Calculated properties

At the EAM (force field) level, PtCu4 (I4/m) shows an elastic constant C44 of 85.36 GPa, a Poisson's ratio (Hill average) of 0.339, a longitudinal speed of sound in a polycrystal of 4.242 km/s, a transverse speed of sound in a polycrystal of 2.095 km/s and an elastic Debye temperature of 308.2 K.
At the PET-OMat-S (machine-learned potential) level, rutile titanium dioxide (P4_2/mnm, tetragonal) (pressurized to 2.5 GPa) shows a lowest optical phonon at the zone centre (negative if imaginary) of -89.71 cm⁻¹.
At the MS1 level, Rb2SnMg2Te4 (C2/m, monoclinic) (remark: doubtful) shows a mean electron mass of 0.61 m_e.
At the r2SCAN+SOC level, Zr2TiNbGe2 (P-4m2) shows a volume of 18.4 Å³/atom.